{"compound": "BeGePAs (11-20) surface", "space_group": "R3m", "system": "5.7 Å film", "method": "PBE", "workfunction [eV]": 5.39}